Calculated properties

At the r2SCAN level, the orthorhombic BiNaS2 (010) surface (space group Fdd2) (8.8 Å film) shows an E_vac − E_CBM of 3.73 eV. At the HSE06@PBE level, the tetragonal GaIn2P3 (100) surface (space group I-4m2) (8.1 Å film) shows a theoretical band gap of 1.85 eV. At the r2SCAN level, the B31 NiSi (001) surface (11.2 Å film) (remark: doubtful: it includes the strain energy of another functional's geometry) shows an E_surf of 1.99 J/m². According to HSE06@PBE, monoclinic Al3As3Ga2P2 (space group Cm) has a theoretical largest energy gap near the Fermi level of 2.123 eV and a theoretical highest occupied to lowest unoccupied eigenvalue gap of 2.123 eV.